First-principles data

At the DFT (r2SCAN) level, ordered ZnTe0.75Se0.25 in I-42m shows a band gap temperature coefficient near 300 K at fixed lattice (r2SCAN phonons) of -0.292 meV/K.